r²SCAN+rVV10 predicts that AsC2SeSn4 (space group P-6m2) has a density of states within about 0.2 eV of the Fermi energy of 0.220 states/eV per atom.
HSE06 gives La2Co4SiGeN2 (space group Amm2) (no spin) a density of states within about 0.4 eV of the Fermi energy of 0.529 states/eV per atom.
r²SCAN predicts that CoIn3 (space group P42/mnm) has a calculated band gap Eg of 0.0 eV.
HSE06 gives SeTeZr (space group I212121) an atomic volume of 39 Å³ per atom.
GGA-PBEsol predicts that B2Ti (space group P6/mmm) (with the lattice vectors of InB2) has a R(589 nm) of 52.25 %, a refractive index at 589 nm of 2.893, an imaginary part of the refractive index at 589 nm of 3.013, a refractive index at 193 nm of 1.481 and an imaginary part of the refractive index at 193 nm of 2.389.
PET-OMat-S (machine-learned potential) predicts that TlInSn2Bi2 (space group Cm) has a compression modulus of 38 GPa.
vdW-DF gives CoPd5 (space group P-6m2) a magnetization M of 0.5 Bohr magnetons per atom.
GGA-PBEsol predicts that AuInPd (space group I4mm) has a density of states within about 0.2 eV of the Fermi energy of 0.354 states/eV per atom and a mean carrier speed at the Fermi energy of 10.45 10⁵ m/s.